DFT results

* Pd2Al3 in P-3m1, no. 164: PBEsol + defect scattering theory (remark: not checked against measurements) residual resistivity per at.% excess Pd (dilute limit, Pd interstitials as the compensating defect) 11.2 micro-ohm cm, ρ_0 per at.% excess Al (dilute limit, Al_Pd antisites) 7.44 micro-ohm cm
* Pd2Si in P-62m, no. 189: PBEsol + defect scattering theory (remark: not checked against measurements; this defect holds the excess only above a site fraction of about 1e-04 at 400 °C; the crystal distorts easily, so it may depend on the cell; may not be converged with the cell's size; a host atom left its site as it relaxed; may depend on the cell's size) residual resistivity per at.% of excess Pd, dilute limit, Pd antisites on the 2c Si site 58.1 micro-ohm cm